First-principles data

[DFT-r2SCAN] La2Au2SnGe (space group P3m1): formation energy = -0.9 eV per atom
[r2SCAN+rVV10] BaCa2SnI8 (space group P2/m): formation energy = -1.5 eV per atom
[DFT-r2SCAN] Pd3Cu3In2 (space group Pmmm): formation energy = -0.3 eV per atom
[DFT-r2SCAN] Ba2Al2Sn5 (space group P4/mmm): formation energy = -0.3 eV per atom